When the (100) surface of AuAg4Al (space group Cmmm) (7.8 Å film) is calculated with PET-OMat-S (machine-learned potential), the surface energy is 0.91 J m⁻².
When the Ti4C2AsP(11-20) surface (space group P-6m2, no. 187) (6.3 Å film) is calculated with LDA (remark: doubtful: it includes the strain energy of another functional's geometry), the surface energy is 2.58 J m⁻².
When the (101) surface of Rh5Zn (space group P4/mmm) (7.8 Å film) is calculated with PBEsol, the surface energy is 2.53 J m⁻².
We ran r2SCAN on the Mg4Ag5Sn(110) surface (space group P4/mmm, no. 123) (7.2 Å film) and found that its surface energy is 0.74 J m⁻².
We ran GAM on the RuB2(100) surface (space group Pmmn, no. 59) (5.7 Å film) (remark: doubtful: it includes the strain energy of another functional's geometry) and found that its surface energy is 2.74 J m⁻².
We ran PBEsol on the Ba5Ca(101) surface (space group P4/mmm, no. 123) (13.7 Å film) and found that its surface energy is 0.42 J m⁻².
When the Ca2MgO3(001) surface (space group Immm, no. 71) (4.9 Å film) is calculated with rMS-RPBEl (remark: doubtful: it includes the strain energy of another functional's geometry), the surface energy is 1.42 J m⁻².
We ran AM05 on the InBi(11-20) surface (space group P-6m2, no. 187) (5.1 Å film) (remark: doubtful: it includes the strain energy of another functional's geometry) and found that its surface energy is 0.37 J m⁻².
When the (010) surface of NbCoP (space group Pnma) (3.6 Å film) is calculated with PET-MAD-S 1.6 (machine-learned potential), the surface energy is 2.56 J m⁻².
We ran r2SCAN on the (11-20) surface of In3Ga2P4Sb (space group R3m) (6.2 Å film) and found that its surface energy is 0.60 J m⁻².
We ran PBEsol on the TaNb3C2(100) surface (space group Pmn2_1, no. 31) (4.6 Å film) and found that its surface energy is 3.36 J m⁻².
We ran LDA on the Ge3SeTe2(11-20) surface (space group P3m1, no. 156) (6.1 Å film) (remark: doubtful: it includes the strain energy of another functional's geometry) and found that its surface energy is 0.51 J m⁻².